Q: What does DFT (PBE) give for tetragonal Th2Ru2In (P4/mbm)?
A: The heat of formation is -0.44 eV per atom.

Q: What does r2SCAN meta-GGA give for AsOCl (P21/c)?
A: The heat of formation is -1.04 eV per atom.

Q: What does r2SCAN meta-GGA give for tetragonal Mg2Zr (I4/mmm)?
A: The heat of formation is 0.00 eV per atom.

Task: estimate the r2SCAN meta-GGA result for NaReN2 (R3m).
Answer: heat of formation -0.48 eV per atom

Task: estimate the r²SCAN+rVV10 result for tetragonal Na2Ti8Os5Rh4 (I4/mmm).
Answer: heat of formation -0.68 eV per atom

Q: What does r2SCAN meta-GGA give for Ta2VB6 (R-3m)?
A: The heat of formation is -0.71 eV per atom.

Q: What does r²SCAN+rVV10 give for tetragonal VPt (P4/mmm)?
A: The heat of formation is -0.63 eV per atom.

Q: What does r2SCAN meta-GGA give for tetragonal ZrNi4Al8 (I4/mmm)?
A: The heat of formation is -0.61 eV per atom.

Task: estimate the r2SCAN meta-GGA result for orthorhombic OsIr (Pmma).
Answer: heat of formation 0.03 eV per atom

Q: What does DFT (PBE) give for cubic RhBe (Pm-3m)?
A: The heat of formation is -0.60 eV per atom.

Q: What does r2SCAN meta-GGA give for orthorhombic ZrSb (Cmcm)?
A: The heat of formation is -0.81 eV per atom.

Task: estimate the optB86b-vdW result for CsRbLi2O2 (C2/m).
Answer: heat of formation -1.54 eV per atom